Simulation summary

Task: estimate the r2SCAN ΔSCF on r2SCAN+rVV10 geometries result for a surface Ru atom (bonded to 9 Ru, and to N and Zr of the adsorbate; 0.2 Å above the adsorbate-free surface's top heavy atom) beside intact adsorbed Zr(NMe2)4 on clean (0001) surface of ruthenium (adsorption density 0.99 nm⁻²) (remark: its lab check passed, but had no case like this).
Answer: core-level Ru 3d5/2 binding energy (from the Fermi level, calibrated to one measured line) 279.77 eV, core-level Ru 3d5/2 binding-energy shift (relative to the substrate's own line) -0.23 eV, initial-state part of the Ru 3d5/2 shift (relative to the substrate's own line) -0.25 eV and final-state (screening) part of the Ru 3d5/2 shift (relative to the substrate's own line) 0.02 eV